Calculated properties

H interstitial in an amorphous In-Zn mixed oxide (In:Zn = 1:3 by moles of metal), Fermi level at the conduction band edge, relative to ½H<sub>2</sub> | HSE (remark: a learned potential made the glass; not checked against measurements) | formation energy spread (1σ) over sites at charge +1: 0.19 eV
freestanding (001)-oriented ZrO<sub>2</sub> thin film 6 cation layers thick, cut from the ferroelectric orthorhombic Pca2_1 phase, polar axis [001], coverage of 2 H<sub>2</sub>O per 27 Å² on each face, with 1 H⁺ per 27 Å² shifted from the positive face to the negative face | one-shot HSE06 on r2SCAN+rVV10 orbitals and geometries (remark: not checked against measurements) | specific surface energy (mean of both faces, relative to the crystal and free H2O at 0 K): -0.10 J m-2 | ΔE vs. bulk m-phase (P21/c) and free H<sub>2</sub>O at 0 K: 34.4 meV per cation | energy of the parent bulk crystal relative to the bulk monoclinic (P21/c) phase: 62.4 meV per cation
alpha-quartz SiO<sub>2</sub>, point defect Y<sub>Si</sub>, charge 0, spin 1/2, about C1 symmetry, nucleus: Si with 4 O at 1.60 to 1.61 Å, 3.53 Å from the atom with the most spin | DD-PBE0 on HSE06 geometries | net spin within the atom's Voronoi cell: 0.000 electrons
Si<sub>2</sub>N<sub>2</sub>O (Cmc2<sub>1</sub>, No. 36), F<sub>O</sub>-V<sub>Si</sub> pair, charge -2, spin 1/2, about C1 symmetry, nucleus: N with 3 Si at 1.72 to 1.76 Å, 2.63 Å from the atom with the most spin | r2SCAN on HSE06 geometries | ¹⁴N nuclear quadrupole coupling constant: -2.06 MHz | net spin within the atom's Voronoi cell: 0.051 electrons
the reaction Co(iPr-amd)2* + H* → Co(iPr-amd)* + HiPr-amd* on Al/Co-terminated CoAl(110), HiPr-amd: N,N'-diisopropylacetamidine, iPr-amd: N,N'-diisopropylacetamidinate | rev-vdW-DF2 (remark: this method missed its lab check; the program warned about an electronic state) | activation energy E<sub>a</sub> (reference: reactants adsorbed separately): 2.12 eV
fragmentation of surface-bound SiI into adsorbed I and Si atoms on the Ni-terminated (100) facet of δ-Ni<sub>2</sub>Si (Miller indices for b < a < c) | r2SCAN+rVV10//rev-vdW-DF2 (remark: not checked against measurements; a bond is so stretched that an adsorbate may be little more than its pieces; the surface itself rearranges) | reaction energy for separately adsorbed reactants and products: -0.48 eV
tetragonal P42/nmc HfO<sub>2</sub> with Si substituting 6.25% of the cations, on a (001) polar-phase template at +2% epitaxial strain, in its own energetically favored orientation, one Hf<sub>30</sub>Si<sub>2</sub>O<sub>64</sub> quasirandom configuration | r²SCAN (remark: the same calculation in r2SCAN+rVV10 missed its lab check; the tetragonal cell is distorted, and is tetragonal only on average) | ΔE relative to the m-phase film: 53.7 meV per formula unit
F atom at the [1-100]-axis symmetric tilt grain boundary on the (11-21) plane of hcp Ru, X_Ru substitutional at the GB, distance to GB plane 3.5 Å, one X atom per 0.84 nm² | r²SCAN (remark: this method missed its lab check) | segregation energy ΔE<sub>seg</sub> from a bulk Ru substitutional site (negative if bound): -0.33 eV